{"formula": "a-InGaO (In:Ga = 1:2)", "case": "Ga atom (neighbours O at 1.81, 1.82 and 1.91 Å; nearest metal Ga at 3.18 Å; 1.68 Å from the defect) with the most spin in its sphere at an O vacancy (charge +1; the missing O was bonded to 2 In and 1 Ga; nearest metals Ga at 1.7 Å, In at 2.0 Å, In at 2.3 Å, Ga at 3.4 Å and Ga at 3.4 Å)", "xc": "LAK on r2SCAN geometries", "remark": "a learned potential made the glass; this form is never the stable one in HSE06", "integrated s spin density within the atom's PAW sphere [electrons]": 0.069, "on-site p spin magnetisation within the PAW radius [electrons]": 0.084, "l = 2 spin population in the atom's PAW augmentation sphere [electrons]": 0.009}
{"formula": "coherently strained Os on Mg(0001)", "xc": "RPBE", "remark": "the same calculation in r2SCAN+rVV10 missed its lab check on wetting", "energy cost per film atom of growing monolayer 1 from strain-free bulk metal (negative when wetting is favoured) [eV]": 2.69, "ΔE per atom for adding monolayer 2 from unstrained bulk metal [eV]": 0.77, "ΔE per atom for adding monolayer 3 from unstrained bulk metal [eV]": 0.80, "change in surface energy on adding the first monolayer, relative to the bulk metal [J/m^2]": 4.78, "mean adatom binding energy in the first ML, gas-phase atom reference (positive = bound) [eV]": 4.90, "energy change per atom on swapping the first monolayer with the substrate's outermost layer [eV]": -1.28}
{"formula": "wz-Al₀.₆₇Sc₀.₃₃N with a cation-site Ga concentration of 8.33%", "case": "(0001) film at -3% biaxial strain, one quasi-random Al28Sc16Ga4N48 cell, uniform polarization reversal through the layered hexagonal structure", "xc": "LDA", "remark": "the same calculation in r2SCAN+rVV10 missed its lab check; real films switch at far lower fields", "theoretical intrinsic coercivity from the steepest slope of the polarization-reversal path, forward [MV/cm]": 34.0, "ideal coercive field from the steepest point of the switching energy profile, backward [MV/cm]": 34.4}
{"formula": "substitutional O at a lattice site 0.8 Å below the stepped Ru(101̄5) surface", "case": "O relaxes off the site", "xc": "rev-vdW-DF2", "remark": "this method missed its lab check on pure metals; metastable, as the impurity lies lower away from the site", "substitution energy ΔE_sub (O reservoir: H₂O gas minus H₂, Ru reservoir: solid Ru) [eV]": 1.26, "seg. energy (ref. like site at depth 3.9 Å, negative favors this site) [eV]": -2.36}
{"formula": "H-capped (001) face of silicon with 2×1 periodicity", "case": "band of the Si-H stretch of SiH bonded to three Si (one mode per cell) at the reacting site after the step BH3(g) + H* → BH2* + H2(g) (at a surface Ge atom next to Si), 2.4 nm² cell", "xc": "PBEsol", "remark": "the product may have lower forms", "wave number (harmonic) [cm⁻¹]": 2120}
{"formula": "Al₃Sc", "sg": "Pm3̄m, no. 221", "case": "iridium-on-aluminum substitution (Ir_Al)", "xc": "r2SCAN", "remark": "not checked against measurements", "relative formation energy of Ir (most stable site = 0) under extreme Al-rich conditions, at which a native defect forms at no energy cost [eV]": 0.00, "relative formation energy of Ir (most stable site = 0) under extreme Sc-rich conditions, at which a native defect forms at no energy cost [eV]": 0.00, "ΔEf relative to the most stable Ir site (midpoint chemical potentials) [eV]": 0.00}
{"formula": "Ir", "sg": "Fm3̄m, no. 225", "case": "free-standing (110) nanofilm (thickness 0.95 nm), 7 atomic layers, 300 K, current along [1-10]", "xc": "r2SCAN", "remark": "not checked against measurements", "width-normalised ballistic conductance for a chemical potential shift of -0.2 eV [G₀/nm]": 20.1, "width-normalised ballistic conductance for a chemical potential shift of -0.1 eV [G₀/nm]": 20.7, "width-normalised ballistic conductance for a chemical potential shift of +0.1 eV [G₀/nm]": 18.9, "width-normalised ballistic conductance for a chemical potential shift of +0.2 eV [G₀/nm]": 19.4}
{"formula": "gaseous Pd(C5Me5)2", "xc": "PBE0-D3(BJ)", "remark": "a ground state's spin is unsure", "ET − ES [kJ/mol]": 11.9}
{"formula": "a-InGaO (In:Ga = 1:1)", "case": "O vacancy (charge +1; the missing O was bonded to 3 Ga; nearest metals Ga at 1.9 Å, Ga at 2.2 Å, Ga at 2.2 Å, Ga at 3.3 Å and In at 3.3 Å)", "xc": "r2SCAN", "remark": "not checked against measurements; a learned potential made the glass; it may ionize in a larger cell; this form is never the stable one in HSE06", "square root of the second central moment of the full EPR spectrum due to In, Ga and H hyperfine interactions [mT]": 81.2, "RMS field spread σB of the whole In, Ga and H EPR hyperfine pattern about its center of gravity (largest single-nucleus contribution excluded) [mT]": 32.8, "spin delocalization (participation ratio, fraction of the ~180-atom cell)": 0.050}
{"formula": "a Ge dangling bond (backed by three Si) near the interface of SiO2 on relaxed Si0.75Ge0.25(001)", "case": "0.5 Å into the Si0.75Ge0.25 from interface 2, total charge 0, reaction: Ge• + H2 → Ge-H + H", "xc": "r2SCAN+rVV10 + transition-state theory with a kT/h prefactor", "remark": "one path at one site in one model; the released atom ends up bonded, not free; the same calculation in HSE06 missed its lab check", "log10 of the ZPE-corrected reverse rate constant in s⁻¹ at 125 °C": 3.2, "log10 of the ZPE-corrected reverse rate constant in s⁻¹ at 400 °C": 7.4}
{"formula": "isolated slab with 6 metal-atom layers built from bulk ferroelectric Pca21 Hf₀.₅Zr₀.₅O₂ in the (010) orientation", "case": "polar axis c, Hf and Zr in alternate planes, with 3 H2O taken up on each face per 27 Å² cell", "xc": "r2SCAN+rVV10", "remark": "not checked against measurements", "percent change in the distance between cation planes 1 and 2 with respect to the bulk (counting inward from each surface and averaging the two) [%]": -0.9, "percent change in the distance between cation planes 2 and 3 with respect to the bulk (counting inward from each surface and averaging the two) [%]": 0.1, "percent change in the distance between cation planes 3 and 4 with respect to the bulk (counting inward from each surface and averaging the two) [%]": -0.1}
{"formula": "elementary step CHNH₂* + * → NH₂* + CH* on Co(0001)", "xc": "RPBE//rev-vdW-DF2", "intrinsic activation energy of the surface step, from the adsorbed reactant [eV]": 0.77}
{"formula": "free-standing monolayer 1H-MoS₂ with one Nb_Mo substitutional defect and one adsorbed Ru atom", "case": "at the transition state for passing through", "xc": "r2SCAN+rVV10", "distance of closest approach between Ru and Nb atoms [Å]": 2.92, "deformation energy, E_def, of the 2D sheet [eV]": 6.49}
{"formula": "GaN(0001) with co-adsorbed H on surrounding sites", "case": "reaction NH2* + H* → NH3(g) (recombinative desorption) at two neighbouring top atoms (B-NH2 and Ga-H), H on three top atoms in four, 1.05 nm² cell", "xc": "ωB97M-V//r2SCAN+rVV10", "remark": "not checked against measurements; the reference surface relaxed to a lower form", "net reaction energy to the desorbed, separated products [eV]": 2.24, "reaction energy to the adsorbed products, before desorption [eV]": 0.99, "energy needed to release the adsorbed product into the gas phase [eV]": 1.25}
{"formula": "pair of neutral Xe and Bi atoms in vacuum", "case": "lowest electronic state found, head-on collision, by centre-of-mass energy", "xc": "scalar-relativistic PBE0", "remark": "not checked against measurements; lacks spin-orbit coupling, which matters here", "minimum internuclear distance at a collision energy of 1 eV [Å]": 2.933, "minimum internuclear distance at a collision energy of 3 eV [Å]": 2.426, "minimum internuclear distance at a collision energy of 10 eV [Å]": 2.036, "minimum internuclear distance at a collision energy of 30 eV [Å]": 1.707, "minimum internuclear distance at a collision energy of 100 eV [Å]": 1.355}
{"formula": "low-density a-InGaZnO₄ model with ρ = 5.24 g·cm⁻³", "case": "O atom (bonded to 1 In, 1 Ga and 1 Zn at 1.88 to 2.22 Å), defect-free, quenched sample 1", "xc": "r2SCAN with semicore states", "remark": "such values missed their lab check; a learned potential made the glass; the sign means little, as η is near 1", "¹⁷O quadrupole coupling constant (C_Q) [MHz]": -5.34}